DFT results

r2SCAN run on S at the Σ7 (321)[-111] symmetric tilt grain boundary in fcc Cu, one solute atom per 0.96 nm² (remark: not checked against measurements) finished: free-surface segregation energy, ΔE_seg^FS, relative to substitutional solute in bulk Cu, with the solute where cleavage leaves it (negative = segregation favored) = -2.56 eV